DFT results

crystal & system & functional & ionization energy [eV] \\
\hline
GeBiInSe4 & two-dimensional crystal & HSE06@PBE & 5.94 \\